crystal & space group & functional & calculated lowest direct bandgap [eV] & calculated Eg (with SOC) [eV] \\
\hline
NaMgAs & P4/nmm & HSE06 hybrid DFT & 1.86 & 1.76 \\